Compound & Space group & Theory & Remark & Highest zone-center phonon frequency [cm-1] \\
\hline
FeCoTe2 & #115 & DFT-LDA & without LO-TO splitting & 309 \\
GeSb$_2$Se$_4$ & R3m & rev-vdW-DF2 & without LO-TO splitting & 205 \\
SnSi$_4$C$_3$Ge$_2$ & P3m1 & GGA-PBEsol & without LO-TO splitting & 761 \\
ZrSnS4 & P2/m & PBE+D3(BJ) & without LO-TO splitting & 329 \\